Calculated properties

With r²SCAN+rVV10, we obtain for a substrate-free HfO2 film 6 cation layers thick, cut parallel to the (-111) plane of the monoclinic P21/c crystal (bare, defects per 44 Å²: 2 In on Hf and 1 V_O, dopant position: cation layer 1 (surface)) (remark: not checked against measurements) a solution energy (taking up bixbyite In2O3 and giving off monoclinic HfO2) of 0.056 eV per In and a change on doping in the vacuum-level step (face near the dopants minus far face) of -0.63 eV.